At the PBEsol ΔSCF on r²SCAN+rVV10 geometries level, a C atom (in C6H17N2OZr; bonded to 3 H and N; one of 2 alike) of the adsorbed product of the step O-Zr(NEtMe)3* + H2O → O-Zr(NEtMe)2(OH)* + HNEtMe (earlier: Zr(NEtMe)4 binds at O-H and loses NEtMe as HNEtMe) on amorphous InGaZnO4 with 6.9 OH per nm² (coverage 0.86 per nm²) (remark: its lab check passed, but had no case like this; one small patch, and a learned potential made the glass; the surface is metastable, as it has a lower form; the product may have lower forms) shows a C 1s binding energy (referenced to the vacuum level of the adsorbate-free surface, calibrated to one measured line) of 290.36 eV.
According to RPBE ΔSCF on r²SCAN+rVV10 geometries, a C atom (bonded to 3 F and C) of gaseous 2,2,2-trifluoroethanol (CF3CH2OH) (isolated molecule) has a C 1s XPS binding energy on the vacuum scale with single-line experimental calibration of 298.13 eV and a carbon 1s core-electron binding energy shift (ΔCEBE) from C bonded to 4 H in gaseous CH4 of 7.29 eV.